Within DFT-r2SCAN, a Ni₂In/InGaAs₂(001) stack is found to have a specific interfacial energy of 0.58 J m⁻².